At the r2SCAN level, an O atom (bonded to 3 Ga; 2.21 Å from the defect) at an O vacancy holding one H (charge +1; as H on metal; the missing O was bonded to 2 Ga and 1 Zn; nearest metals Ga at 1.5 Å, Ga at 2.1 Å, Zn at 2.3 Å, Ga at 3.3 Å and Ga at 3.4 Å) in gallium zinc oxide (amorphous, 1 Ga per 1 Zn) (remark: such values missed their lab check; a learned potential made the glass) shows a ¹⁷O quadrupole coupling constant (C_Q) of 6.39 MHz and a quadrupolar asymmetry parameter ηQ of 0.26.

At the HSE06 on r²SCAN geometries level, an O atom (bonded to 1 Ga and 2 Zn; 2.84 Å from the defect) at interstitial H (charge +1; as a hydroxyl; nearest metals Ga at 2.5 Å, Zn at 2.5 Å, Zn at 2.6 Å, In at 2.8 Å and Ga at 3.0 Å) in amorphous oxide with a metal composition of In:Ga:Zn = 1:2:1 (remark: such values missed their lab check; a learned potential made the glass) shows a ¹⁷O quadrupole coupling constant (C_Q) of 5.42 MHz.

At the LAK on r²SCAN geometries level, an O atom (bonded to 3 Ga; 3.88 Å from the defect) at an O vacancy holding two H (charge +2; as one H on metal and a hydroxyl; the missing O was bonded to 2 Ga and 1 Zn; nearest metals Ga at 1.7 Å, Zn at 2.0 Å, Ga at 2.5 Å, Zn at 2.9 Å and Ga at 3.1 Å) in gallium zinc oxide (amorphous, 2 Ga per 1 Zn) (remark: such values missed their lab check; a learned potential made the glass; includes a lasting rearrangement of the glass) shows a ¹⁷O quadrupole coupling constant (C_Q) of 4.10 MHz.

According to r2SCAN, an O atom (bonded to 3 Ga at 1.83 to 2.05 Å) in gallium zinc oxide (amorphous, 5 Ga per 1 Zn) (pristine, quenched model 6) (remark: such values missed their lab check; a learned potential made the glass) has a ¹⁷O quadrupole coupling constant (C_Q) of 5.82 MHz and a quadrupolar asymmetry parameter ηQ of 0.61.

According to LAK on r²SCAN geometries, an O atom (bonded to 3 In and 1 Ga; 3.02 Å from the defect) at an O vacancy holding two H (charge +2; as one H on metal and a hydroxyl; the missing O was bonded to 2 Ga and 1 Zn; nearest metals Ga at 1.8 Å, Zn at 1.9 Å, Ga at 2.8 Å, Ga at 3.2 Å and In at 3.5 Å) in amorphous oxide with a metal composition of In:Ga:Zn = 10:1:1 (remark: such values missed their lab check; a learned potential made the glass) has a ¹⁷O quadrupole coupling constant (C_Q) of -2.14 MHz.

At the HSE06 on r²SCAN geometries level, an O atom (neighbours In at 2.03 Å (which has 4 O), Ga at 2.12 Å (4 O), In at 2.15 Å (6 O), In at 2.28 Å (5 O); 2.33 Å from the defect) at an O vacancy holding one H (charge +1; as H on metal; the missing O was bonded to 1 In, 1 Ga and 1 Zn; nearest metals Ga at 1.8 Å, Zn at 1.9 Å, In at 2.3 Å, Ga at 3.2 Å and Ga at 3.5 Å) in amorphous In-Ga-Zn oxide (In:Ga:Zn = 3:2:1) (remark: such values missed their lab check; a learned potential made the glass) shows a ¹⁷O quadrupole coupling constant (C_Q) of -2.21 MHz and a quadrupolar asymmetry parameter ηQ of 0.77.

At the HSE06 on r²SCAN geometries level, an O atom (bonded to 1 In and 2 Zn at 1.92 to 2.04 Å) in indium zinc oxide (amorphous, 5 In per 1 Zn) (pristine, quenched model 7) (remark: such values missed their lab check; a learned potential made the glass) shows a ¹⁷O quadrupole coupling constant (C_Q) of -3.07 MHz.

At the r2SCAN level, an O atom (neighbours Ga at 1.84 Å (which has 4 O), Zn at 2.02 Å (5 O), Zn at 2.04 Å (4 O); 2.44 Å from the defect) at interstitial H (charge -1; as H on metal; nearest metals Zn at 1.7 Å, Ga at 2.0 Å, Zn at 2.0 Å, Ga at 3.1 Å and Zn at 3.2 Å) in amorphous In-Ga-Zn oxide (In:Ga:Zn = 2:1:2) (remark: such values missed their lab check; a learned potential made the glass; usually not the lowest form at this charge) shows a ¹⁷O quadrupole coupling constant (C_Q) of 4.80 MHz and a quadrupolar asymmetry parameter ηQ of 0.05.

At the LAK on r²SCAN geometries level, an O atom (bonded to 3 In and 1 Zn; 2.61 Å from the defect) at an O vacancy holding one H (charge -1; as H on metal; the missing O was bonded to 1 In and 3 Zn; nearest metals Zn at 2.2 Å, Zn at 2.2 Å, Zn at 2.2 Å, In at 2.3 Å and Zn at 2.7 Å) in indium zinc oxide (amorphous, 1 In per 1 Zn) (remark: such values missed their lab check; a learned potential made the glass; it may ionize in a larger cell; metals trap two of the electrons, and in HSE06 such forms are almost never as stable as charge +1) shows a ¹⁷O quadrupole coupling constant (C_Q) of 3.18 MHz.

According to HSE06 on r²SCAN geometries, an O atom (bonded to 3 In and 1 Ga; 3.31 Å from the defect) at an O vacancy (charge +2; the missing O was bonded to 2 In and 1 Ga; nearest metals In at 2.2 Å, In at 2.2 Å, Ga at 2.9 Å, In at 3.1 Å and Ga at 3.2 Å) in indium gallium oxide (amorphous, 2 In per 1 Ga) (remark: such values missed their lab check; a learned potential made the glass; the sign means little, as η is near 1) has a ¹⁷O quadrupole coupling constant (C_Q) of -2.21 MHz.

At the r2SCAN level, an O atom (bonded to 3 In and 1 Ga at 1.88 to 2.42 Å) in amorphous In-Ga-Zn oxide (In:Ga:Zn = 5:1:3) (defect-free, quenched sample 5) (remark: such values missed their lab check; a learned potential made the glass) shows a ¹⁷O quadrupole coupling constant (C_Q) of 2.85 MHz and a quadrupolar asymmetry parameter ηQ of 0.79.

According to HSE06 on r²SCAN geometries, an O atom (bonded to 3 Ga at 1.82 to 1.97 Å) in non-crystalline Ga₂O₃ (pristine, quenched model 8) (remark: such values missed their lab check; a learned potential made the glass) has a ¹⁷O quadrupole coupling constant (C_Q) of 5.92 MHz.

According to LAK on r²SCAN geometries, an O atom (bonded to 3 In and 1 Ga; 3.11 Å from the defect) at an O vacancy with one H 2.1 Å away (charge -1; as H on metal; the missing O was bonded to 1 In and 2 Ga; the metals nearest to the vacant site are Ga at 1.4 Å, In at 1.7 Å, Ga at 2.5 Å, Ga at 3.4 Å and Ga at 3.4 Å) in indium gallium oxide (amorphous, 1 In per 1 Ga) (remark: such values missed their lab check; a learned potential made the glass; the structure isn't a minimum in HSE06; metals trap two of the electrons, and in HSE06 such forms are almost never as stable as charge +1; the sign means little, as η is near 1) has a ¹⁷O quadrupole coupling constant (C_Q) of -1.26 MHz.

According to r2SCAN, an O atom (bonded to 4 Zn at 1.91 to 2.01 Å) in indium zinc oxide (amorphous, 2 In per 1 Zn) (pristine, quenched model 8) (remark: such values missed their lab check; a learned potential made the glass) has a ¹⁷O quadrupole coupling constant (C_Q) of 2.40 MHz and a quadrupolar asymmetry parameter ηQ of 0.80.

According to r2SCAN, an O atom (bonded to 3 Ga; 2.54 Å from the defect) at interstitial H (charge +1; as a hydroxyl; nearest metals Ga at 2.4 Å, Ga at 2.5 Å, In at 2.7 Å, Ga at 2.9 Å and Ga at 3.0 Å) in amorphous oxide with a metal composition of In:Ga:Zn = 2:3:1 (remark: such values missed their lab check; a learned potential made the glass; the sign means little, as η is near 1) has a ¹⁷O quadrupole coupling constant (C_Q) of 4.12 MHz and a quadrupolar asymmetry parameter ηQ of 0.90.

According to LAK on r²SCAN geometries, an O atom (bonded to 1 In, 1 Ga and 1 Zn; 3.35 Å from the defect) at an O vacancy holding two H (charge 0; as two H on metals; the missing O was bonded to 1 In, 1 Ga and 2 Zn; nearest metals Zn at 1.9 Å, Zn at 2.0 Å, In at 2.2 Å, Ga at 2.3 Å and Ga at 3.6 Å) in amorphous oxide with a metal composition of In:Ga:Zn = 1:4:1 (remark: such values missed their lab check; a learned potential made the glass; includes a lasting rearrangement of the glass) has a ¹⁷O quadrupole coupling constant (C_Q) of 5.39 MHz.

At the HSE06 on r²SCAN geometries level, an O atom (bonded to 4 In; 3.10 Å from the defect) at interstitial H (charge +1; as a hydroxyl; nearest metals In at 2.6 Å, In at 2.6 Å, In at 2.6 Å, In at 2.7 Å and In at 2.8 Å) in non-crystalline In₂O₃ (remark: such values missed their lab check; a learned potential made the glass) shows a ¹⁷O quadrupole coupling constant (C_Q) of -2.55 MHz.

At the LAK on r²SCAN geometries level, an O atom (bonded to 1 In, 2 Ga and 1 Zn; to 2 Ga and 1 Zn without the defect; 2.40 Å from the defect) at interstitial H (charge -1; as H on metal; nearest metals Ga at 1.7 Å, Zn at 1.8 Å, Zn at 2.3 Å, Ga at 2.4 Å and Ga at 3.5 Å) in amorphous In-Ga-Zn oxide (In:Ga:Zn = 1:1:2) (remark: such values missed their lab check; a learned potential made the glass; usually not the lowest form at this charge) shows a ¹⁷O quadrupole coupling constant (C_Q) of 1.75 MHz.

At the r2SCAN level, an O atom (bonded to 3 In and 1 Zn; 3.75 Å from the defect) at interstitial H (charge -1; as a hydroxyl; nearest metals Zn at 2.4 Å, Ga at 2.4 Å, In at 2.6 Å, In at 2.8 Å and Zn at 3.0 Å) in amorphous In-Ga-Zn oxide (In:Ga:Zn = 2:1:3) (remark: such values missed their lab check; a learned potential made the glass; metals trap two of the electrons, and in HSE06 such forms are almost never as stable as charge +1) shows a ¹⁷O quadrupole coupling constant (C_Q) of 2.63 MHz and a quadrupolar asymmetry parameter ηQ of 0.54.

At the r2SCAN level, an O atom (bonded to 1 In and 3 Zn; 3.78 Å from the defect) at interstitial H (charge -1; as a hydroxyl; nearest metals Ga at 2.3 Å, Zn at 2.4 Å, Zn at 2.5 Å, Zn at 2.6 Å and In at 2.6 Å) in amorphous InGaZnO₄ cooled from the melt at 3 K/ps (remark: such values missed their lab check; a learned potential made the glass; it may ionize in a larger cell; metals trap two of the electrons, and in HSE06 such forms are almost never as stable as charge +1) shows a ¹⁷O quadrupole coupling constant (C_Q) of 2.26 MHz and a quadrupolar asymmetry parameter ηQ of 0.83.

At the LAK on r²SCAN geometries level, an O atom (bonded to 2 Ga and 1 Zn; 3.31 Å from the defect) at an O vacancy (charge 0; the missing O was bonded to 1 Ga and 3 Zn; nearest metals Ga at 1.6 Å, Zn at 1.7 Å, Zn at 2.6 Å, Zn at 2.8 Å and Ga at 3.2 Å) in gallium zinc oxide (amorphous, 1 Ga per 5 Zn) (remark: such values missed their lab check; a learned potential made the glass; the sign means little, as η is near 1) shows a ¹⁷O quadrupole coupling constant (C_Q) of -4.72 MHz.

According to HSE06 on r²SCAN geometries, an O atom (bonded to 1 In and 2 Ga; 3.84 Å from the defect) at interstitial H (charge -1; as a hydroxyl; nearest metals Ga at 2.4 Å, Ga at 2.7 Å, In at 2.7 Å, Ga at 2.8 Å and In at 3.2 Å) in amorphous In-Ga oxide (In:Ga = 1:5) (remark: such values missed their lab check; a learned potential made the glass; it may ionize in a larger cell; metals trap two of the electrons, and in HSE06 such forms are almost never as stable as charge +1) has a ¹⁷O quadrupole coupling constant (C_Q) of 4.73 MHz.

At the LAK on r²SCAN geometries level, an O atom (bonded to 2 In, 1 Ga and 1 Zn; to 2 In and 2 Zn without the defect; 3.14 Å from the defect) at an O vacancy holding two H (charge +2; as one H on metal and a hydroxyl; the missing O was bonded to 2 In and 1 Ga; nearest metals Ga at 1.8 Å, In at 2.3 Å, In at 2.4 Å, Zn at 3.4 Å and Zn at 3.7 Å) in amorphous oxide with a metal composition of In:Ga:Zn = 5:1:6 (remark: such values missed their lab check; a learned potential made the glass) shows a ¹⁷O quadrupole coupling constant (C_Q) of -2.98 MHz.

At the LAK on r²SCAN geometries level, an O atom (bonded to 1 In and 3 Zn; 3.32 Å from the defect) at interstitial H (charge +1; as a hydroxyl; nearest metals Zn at 2.3 Å, Zn at 2.4 Å, In at 2.7 Å, Zn at 2.9 Å and Zn at 3.2 Å) in indium zinc oxide (amorphous, 1 In per 3 Zn) (remark: such values missed their lab check; a learned potential made the glass; includes a lasting rearrangement of the glass) shows a ¹⁷O quadrupole coupling constant (C_Q) of -2.35 MHz.